{"compound": "CrTe₅", "space_group": "Cmmm", "method": "SevenNet-0 (machine-learned potential)", "lowest optical phonon frequency at Γ (imaginary shown as negative) [1/cm]": -65.69}